formula & case & method & remark & E_seg relative to a substitutional site in bulk Mo (negative if bound) [eV] \\
\hline
Ag at the Σ13 (510)[001] symmetric tilt grain boundary in bcc Mo & substituting for Mo 2.2 Å from the boundary plane, one solute atom per 0.76 nm² & r2SCAN & this method missed its lab check & -0.70 \\